DFT results

DFT (PBEsol) run on intermetallic CeY3Ag2 in P4/mmm, no. 123 finished: volume = 25 Å³/atom